Calculated properties

We ran DFT (r2SCAN) on cubic ThRuTe (space group F-43m) (remark: without LO-TO splitting) and found that its highest zone-center phonon is 151 cm-1.
We ran r²SCAN+rVV10 on orthorhombic Ca3AsN (space group Imma) and found that its static dielectric constant is 25.
We ran hybrid DFT (HSE06) on Na5As2H (space group R3m) and found that its theoretical band gap is 1.1 eV.
We ran hybrid DFT (HSE06) on tetragonal tripotassium vanadate (K3VO4) (space group I-42m) and found that its theoretical band gap is 5.2 eV.
We ran a fit to the RPA's screening (on r²SCAN's bands) on SbAsO4 (space group P21/m) and found that its inverse range of the screening is 1.29 Å⁻¹.
We ran r²SCAN+rVV10 on hexagonal NaSrPt2 (space group P-6m2) and found that its density is 8.17 g/cm³, its energy above competing phases is 254 meV/atom, its cohesive energy is 4.27 eV/atom and its states at Fermi level is 0.49 per eV per atom.
We ran DFT (r2SCAN) on Rb3TaO4 (space group R3m) and found that its volume is 22 Å³/atom.
When rhombohedral MgGaBr3 (space group R-3) is calculated with vdW-DF3-opt2, the volume is 29 Å³/atom.
When monoclinic Cs2SbI2Cl3 (space group Cm) is calculated with DFT (r2SCAN), the formation energy is -1.5 eV/atom.
We ran hybrid DFT (HSE06) on triclinic VMoO5(OH) (space group P1) and found that its theoretical least direct gap is 3.09 eV.
When orthorhombic Cs2AuCl4 (space group Cmmm) is calculated with hybrid DFT (HSE06), the theoretical band gap is 0.9 eV.
When cubic Nb3Os (space group Fm-3m) is calculated with DFT (r2SCAN), the formation energy is -0.3 eV/atom.
When cubic V3Fe3C (space group Fd-3m) is calculated with DFT (r2SCAN), the volume is 11 Å³/atom.
We ran vdW-DF-cx on delafossite CuAlO2 (space group R-3m) and found that its density is 5.09 g/cm³ and its energy above competing phases is -31 meV/atom. In experiments on it, the density is 5.104 g/cm³ (rhombohedral, X-ray).
When orthorhombic KPbClF2 (space group Cmcm) is calculated with r²SCAN+rVV10, the theoretical band gap is 4.9 eV.
When PbLaYO2 (space group C2/m) is calculated with r²SCAN+rVV10, from the Fermi surface, the mean plasma frequency is 3.50 eV.
We ran DFT (r2SCAN) on ThGa2 (space group P6/mmm) and found that its resistivity at 300 K is 22 μΩ cm.
We ran DFT (r2SCAN) on L21 Cu2TiAl and found that its magnetic moment is 0.0 μB/atom.
We ran r²SCAN+rVV10 on tetragonal CsSnIBr2 (space group P4/mbm) and found that its volume is 40 Å³/atom.
We ran DFT (r2SCAN) on orthorhombic Ga4Al6Sn (space group Immm) (wavelength: 633, thickness: 10) and found that its mean absorption of a small sphere in water from 700 to 1350 nm is 0.8 μm² per μm³ and its mean ε2 of the transitions between bands from 800 to 2500 nm is 114.2.
We ran DFT (r2SCAN) on CaNiGeH (space group P4/nmm) and found that its formation energy is -0.6 eV/atom.
We ran r²SCAN+rVV10 on rhombohedral MgInCl3 (space group R-3c) and found that its lowest optical vibration at Γ is -13 cm⁻¹ and its highest vibration at Γ, with the longitudinal shift is 338 cm⁻¹.
We ran a learned potential, quasi-harmonic to first order, on a structure that the potential relaxed and DFT didn't on tetragonal Mg2Ir5BeB2 (space group P4/mbm) and found that its thermal expansion along c at 300 K by a learned potential is 7.6 10⁻⁶/K.
We ran DD-r²SCANH with spin-orbit coupling on rhombohedral Tl2WO3(TeO3) (space group R3m) and found that its excess of the least direct gap over the band gap by DD-r2SCANH is 0.54 eV.
We ran DFT (r2SCAN) on tetragonal K3TlF4 (space group I4/mmm) and found that its electronic permittivity by r2SCAN is 2.44.
When LiVO3 (space group R3c) is calculated with at 0 K, r²SCAN+rVV10, the largest clamped Pockels coefficient r is 19.52 pm/V, the clamped n³r in the best direction is 237.8 pm/V and the largest clamped n³r over the permittivity along the field is 15.86 pm/V.
When hexagonal Ho2CBi (space group P6_3/mmc) is calculated with PBEsol with the coupling to phonons, the Sommerfeld coefficient γ is 3.68 mJ/(mol K²).
When orthorhombic LiSr2CuP2 (space group Pmmn) is calculated with hybrid DFT (HSE06), the theoretical least direct gap is 1.35 eV.
When monoclinic TbCuS2 (space group P2_1/c) is calculated with Boltzmann equation in r²SCAN, the share of the lattice thermal conductivity that is tunnelling between modes at 300 K by the Boltzmann equation in r2SCAN is 12 %, the mean lattice thermal conductivity in r2SCAN at 300 K is 2.06 W/(m K), the ratio of the best direction's lattice thermal conductivity to the worst's at 300 K by the Boltzmann equation in r2SCAN is 1.23, the lattice thermal conductivity in its worst direction at 300 K by the Boltzmann equation in r2SCAN is 1.88 W/(m K) and the mean width of the phonons, as a share of their frequency, at 300 K by the Boltzmann equation in r2SCAN is 4.1 %.
When hexagonal HgW2S4 (space group P-6m2) is calculated with hybrid DFT (HSE06), the theoretical band gap is 1.7 eV.
When triclinic tungsten thiotetrachloride (WSCl4) (space group P-1) is calculated with r²SCAN+rVV10, the depth of the polar well is 0.0 meV per atom and the barrier to reversing the polarisation is 0.0 meV per atom.
When orthorhombic NaLiUO4 (space group Pnma) is calculated with DFT (r2SCAN) (remark: without LO-TO splitting), the highest zone-center phonon is 785 cm-1.